First-principles data

Crystal  System  Theory  Remark  Quadrupole coupling eQVzz/h of ⁷³Ge [MHz]  Field-gradient asymmetry η  Net spin on the atom (in its Voronoi cell) [electrons]  Net s spin on the atom (in its PAW sphere) [electrons]  Net p spin on the atom (in its PAW sphere) [electrons]  Net d spin on the atom (in its PAW sphere) [electrons]
tetragonal GeO2  vacant oxygen site (Va_O), charge +1, spin 1/2, about C2v symmetry, nucleus: Ge with 5 O at 1.78 to 1.85 Å, 3.7 Å from the atom with the most spin  DFT-HSE06  this charge is never the stable one  -25.1  0.69  0.060  0.004  0.006  0.004